Calculated properties

compound	space group	system	functional	remark	result
Ta2AlC (tantalum aluminum carbide)	P63/mmc	Co_C defect	r2SCAN meta-GGA	-	magnetic moment of Co 0.0 μB; relaxation volume 13.3 Å³; shortest Co-Ta distance 2.28 Å
wurtzite CdSe	P63mc	interstitial Cl	r²SCAN+rVV10	the guest may have taken a host atom's site	Bader charge of the Cl atom (defect charge +1) -0.64 e
zinc(II) oxide	-	Pd_Zn defect, N↑ − N↓ equivalent to 3 μB at q = +1 and 2 μB at q = 0	HSE06 hybrid DFT	such values missed their lab check	relaxation energy (charge +1, from the geometry of charge 0) 0.76 eV; Huang Rhys factor (charge +1, from the geometry of charge 0) 26; effective phonon energy (charge +1, along the +1/0 configuration coordinate) 25 meV; relaxation energy (charge 0, from the geometry of charge +1) 0.82 eV; Huang Rhys factor (charge 0, from the geometry of charge +1) 27; effective phonon energy (charge 0, along the +1/0 configuration coordinate) 25 meV
SiClI3 adsorbed on Si-terminated C49-TiSi2(021) (axes a < c < b)	-	-	detailed balance with unit sticking on r²SCAN+rVV10//rev-vdW-DF2	the same calculation in rev-vdW-DF2 missed its lab check on binding energies; some starts fell apart, so it may be short-lived	log10 of the desorption rate constant in s⁻¹ (200 °C) 11.8; log10 of the desorption rate constant in s⁻¹ (300 °C) 12.7; log10 of the desorption rate constant in s⁻¹ (400 °C) 13.3
otherwise H-covered Si(001)-2×1	-	reaction GeH4(g) → GeH3* + H* (dissociative adsorption) at the two atoms of one dimer (bare Si and bare Si), 2.36 nm² cell	transition-state theory on HSE06-D3(BJ)//r²SCAN+rVV10	r2SCAN+rVV10 missed its lab check on barriers	log10 of the rate of crossing the barrier in s⁻¹ (from the gas at 1 Torr, per free site, 400 °C) 3.4; log10 of the rate of crossing the barrier in s⁻¹ (from the gas at 1 Torr, per free site, 600 °C) 3.3; log10 of the rate of crossing the barrier in s⁻¹ (from the gas at 1 Torr, per free site, 800 °C) 3.3; log10 of the rate of crossing the barrier in s⁻¹ (from the gas at 1 Torr, per free site, 1000 °C) 3.3; log10 of the rate constant of crossing the barrier in s⁻¹ (from the adsorbed state, 400 °C) 10.0; log10 of the rate constant of crossing the barrier in s⁻¹ (from the adsorbed state, 600 °C) 10.5
bare ruthenium(0001)	-	tricarbonyl(trimethylenemethane)ruthenium adsorbed on a full inhibitor layer of iodoethane (bound by EtI → C2H4* + I* + ½ H2; 2.5 per nm²), less one molecule per cell,, surface cell area 1.57 nm²	r²SCAN+rVV10	not checked against measurements; the inhibitors move aside, over an unknown barrier	molecular adsorption energy (negative if bound) -3.47 eV
amorphous In-Ga-O with In:Ga = 1:5	-	O atom (bonded to 3 Ga at 1.88 to 1.91 Å), non-defective cell, melt-quench realization 2	r²SCAN with semicore states	such values missed their lab check; a learned potential made the glass	quadrupole coupling C_Q of ¹⁷O 6.47 MHz
β-Si3N4(0001) with NH2 and NH coverages of 6.0 and 6.0 nm⁻²	-	band of the N-H stretch of hydrogen-bonded NH2 bonded to two Si (the higher in wavenumber of 2 such; one mode per cell) at the reacting site before the step N-MoF5* + NH3 → N-MoF4(NH2)* + HF (earlier: MoF6 binds at N-H and loses F as HF; one surface proton had also moved), 1.5 nm² surface cell	r²SCAN+rVV10	such values missed their lab check in r2SCAN+rVV10; rough for a hydrogen-bonded group	anharmonic wavenumber (Morse estimate) 2767 cm-1
amorphous sp²-bonded BN	-	reaction B-N + NH3 → B-NH2 + H-N of one molecule with one B-N bond, at one 1.46 Å bond picked as typical, with the attacked B bonded to 3 N, and the leaving N to 3 B at angles of 106° and 128° to the bond	r²SCAN+rVV10	this method missed its lab check on reaction energies; the glass is a bond-switching model; other bonds change too	reaction energy (from the free gas and the empty glass, negative if favourable) 0.16 eV
the gas-phase dissociation SeMe2⁺ → SeMe⁺ + CH3	-	-	ωB97M-V//ωB97X-D3(BJ)	not checked against measurements	dissociation energy at 0 K 3.22 eV
NH2NH_ads on rhodium (211)	-	-	rev-vdW-DF2	-	shortest bond from adsorbate N to surface Rh 2.08 Å; N-H bond length within the adsorbate 1.03 Å; N-N bond length within the adsorbate 1.45 Å
metal–ferroelectric–metal stack (P4mm PbTiO3 (001) film, RhAl (001) electrodes with Rh termination, short-circuited)	-	17 cation layers, TiO2-terminated, CsCl-type RhAl strained to match the film, abrupt interfaces, single domain	LDA on r²SCAN+rVV10 geometries	the same calculation in r2SCAN+rVV10 missed its lab check; the electrode is strained by up to 7.8%; carriers spilled into the film in r2SCAN+rVV10, so barriers and fields reflect a pinned band edge, not the interface; includes any change in the interface's bonding	change in the electron barrier on polarization switching (pointing away from the electrode minus toward it) 0.91 eV
Cl_O in a-InGaZnO4 (cooling rate 3 K/ps)	-	averaged across sites, EF at the CBM, relative to half the Cl2 and half the O2 energies	DD-PBE0	a learned potential made the glass; not checked against measurements; some of its traps are shallow in r2SCAN, and may ionise in a larger cell	formation energy (charge -1) 3.05 eV
a free-standing (100) film of 6 cation layers cut from polar orthorhombic (Pca21) HfO2	-	polar axis c, with 2 HCl taken up on each face per 25 Å² cell	r²SCAN+rVV10	not checked against measurements	mean bond length of O bound to 4 cations (at the surface) 2.19 Å; mean Bader charge of O bound to 4 cations (at the surface) -1.34 e; mean bond length of OH bound to 2 cations (at the surface) 2.05 Å; mean Bader charge of OH bound to 2 cations (at the surface) -0.64 e
polar orthorhombic (Pca21) ZrO2 with Ti on 6.25% of the cation sites	-	on a (111) polar-phase template at +1% epitaxial strain, in its own energetically favored orientation, one Zr30Ti2O64 quasirandom configuration	r²SCAN+rVV10	not checked against measurements	energy relative to the polar Pca21 film 0.0 meV per formula unit
nickel monoaluminide	Pm-3m	step running parallel to [010] on Al-terminated (100) terraces, single-height unreconstructed steps separated by 5.7 Å terraces on (201), edge termination ranked second in stability by PBEsol at the centre of the chemical potential window, lowest coordination number 6 on Al, surplus of 0.5 Al atoms per period with respect to bulk and terraces	RPBE on rescaled PBEsol geometries	such dipoles came out smaller than the few measured ones	step dipole moment per period (positive if it lowers the work function) -0.213 D